Calculated properties

Crystal; Space group; Case; Method; Remark; Electron effective mass [m_0]
K3Cl2I; P-3m1; -; rVV10; -; 0.40
Cs4AsP5; Cm; -; r2SCAN meta-GGA; -; 0.60
Al2SiO5; Cmcm; -; r2SCAN meta-GGA; -; 0.41
Na4In4AsP3; P1; -; DFT-LDA; -; 0.11
Rb2LiIrH6; P-3m1; -; HSEsol+SOC; -; 0.98
KPb2C2O6F; P63/mmc; two-dimensional structure, 1L nanosheet; TASK; -; 1.65
AlGa4P2As3; Cm; -; r2SCAN+D3(BJ); doubtful; 0.12
Ga3BP4; Amm2; -; DFT (PBEsol); -; 0.29